r2SCAN on r2SCAN+rVV10 geometries run on Ir(111), with a quarter layer of O in fcc hollows (2×2), surface Ir atom (bonded to 9 Ir, and to Ru of the adsorbate; 1.2 Å below the adsorbate-free surface's top heavy atom; one of 2 alike) beside the adsorbed product of the step Ru(EtCp)2 → Ru(EtCp)* + EtCp*, coverage 0.98 per nm² (remark: the product may have lower forms) finished: initial-state Bader charge of Ir (no core hole) = -0.09 e, Bader charge on core-ionised Ir, counting the hole's positive charge = -0.25 e, CLS_max − CLS_min for Ir 4f7/2 over like atoms (initial state) = 0.15 eV